Calculated properties

With HSE06-D3(BJ)//r²SCAN+rVV10 with a ωB97M-V cluster correction, we obtain for the etch step (*Ge)(*Si)GeF2 + HF(g) → (*Ge)GeF3 + *SiH (HF breaking the Ge-Si back bond; once the site has reacted with 1 HF) on H-covered Si<sub>0.5</sub>Ge<sub>0.5</sub>(100) surface (2×1, 1 H on each dimer atom) (at the Ge (initially F 1.75/1.77 Å, Si 2.39 Å, Ge 2.43 Å) where the 2.39 Å bond breaks, 1.22 nm² cell area) (remark: not checked against measurements; one random arrangement of the alloy) a reactant adsorption energy (negative if bound) of -0.39 eV and an energy of reaction (infinitely separated reactants to product) of -0.28 eV. Calculations on the etch step (*Si)(*SiH)2Si(CH3) + HF(g) → (*Si)(*SiH)SiF(CH3) + *SiH2 (HF breaking the Si-Si chain bond) on slab of Si(110) whose top-layer atoms are each capped with one H (1.25 nm² slab model) with HSE06-D3(BJ)//r²SCAN+rVV10 with a CCSD(T) cluster correction (remark: not checked against measurements) yield a reactant adsorption energy (negative if bound) of -0.13 eV and an energy of reaction (infinitely separated reactants to product) of 0.27 eV. Calculations on the etch step (*Ge)(*GeH)2Ge(OH) + HF(g) → (*GeH)2GeF(OH) + *GeH (HF breaking the Ge-Ge back bond) on slab of Ge(110) whose top-layer atoms are each capped with one H (1.36 nm² slab model) with HSE06-D3(BJ)//r²SCAN+rVV10 with a ωB97M-V cluster correction (remark: not checked against measurements) yield a reactant adsorption energy (negative if bound) of -0.51 eV and an energy of reaction (infinitely separated reactants to product) of -0.01 eV. With r²SCAN+rVV10, we obtain for the reaction O-H* + MgCp2 → O-Mg(C5H5)* + CpH (first ligand exchange) on hydroxylated monoclinic HfO<sub>2</sub>(001) with 7.6×10¹⁴ cm⁻² bridging OH groups (lateral cell area of 1.06 nm²) (remark: not checked against measurements) an adsorption energy before reaction (negative if bound) of -1.19 eV, an energy change on going from the separated reactants to the separated products of -1.04 eV, an energy of the separated products relative to the separated reactants, at the best site found of -1.85 eV, an E<sub>rxn</sub> with the gaseous product still adsorbed, relative to the separated reactants of -1.57 eV and a desorption energy of the gaseous product of 0.53 eV. With r²SCAN+rVV10, we obtain for the etch step (*N)2SiF2 + CH3F(g) → (*N)SiF3 + *N(CH3) (CH3F breaking the Si-N back bond; once the site has reacted with 1 HF; the site also has a dative bond to *NH2) on β-Si<sub>3</sub>N<sub>4</sub>(0001) with F and NH coverages of 6.0 and 6.0 nm⁻² (1.50 nm² slab model) (remark: not checked against measurements) a reactant adsorption energy (negative if bound) of -0.30 eV and an energy of reaction (infinitely separated reactants to product) of 0.15 eV. Calculations on the reaction O-InMe2* + tBuOH → O-InMe(OtBu)* + CH4 (co-reactant's ligand exchange; following O-H* + InMe3 → O-InMe2* + CH4; the grafted In is bonded to one O and one OH of the surface) on α-cristobalite SiO<sub>2</sub>(101) at a hydroxyl coverage of 4.9 nm⁻² (one OH per silanol Si) (lateral cell size 1.63 nm²) with HSE06-D3(BJ)//r²SCAN+rVV10 (remark: not checked against measurements) yield a reactant adsorption energy (negative if bound) of -1.06 eV, a final-state energy with the by-product desorbed, referenced to the isolated reactants of -1.04 eV, a net energy change for adsorption plus surface reaction, starting from separated reactants and excluding product desorption of -1.22 eV and a desorption energy of the gas-phase product of 0.18 eV.